Calculated properties

According to PBEsol+DMFT, double perovskite NiMoBa2O6 (remark: not the ground state) has a largest screened d-shell local moment in the paramagnetic phase of 1.863 μ_B and a largest instantaneous d-electron local moment of 1.908 μ_B.
At the PBEsol+DMFT level, epsilon-Ti2N (P42/mnm) shows a largest screened d-shell local moment in the paramagnetic phase of 0.068 μ_B and a largest instantaneous d-electron local moment of 1.562 μ_B.
According to PBEsol+DMFT, cubic AuCo3N (Pm-3m) has a largest screened d-shell local moment in the paramagnetic phase of 0.998 μ_B and a largest instantaneous d-electron local moment of 1.653 μ_B.
At the PBEsol+DMFT level, an O dopant on a S site (O_S) (next to 1 Nb and 2 Ta) in orthorhombic WNb2TaS8 (Pmm2) (1 out of 16) shows a largest screened d-shell local moment in the paramagnetic phase of 0.200 μ_B and a largest instantaneous d-electron local moment of 1.684 μ_B.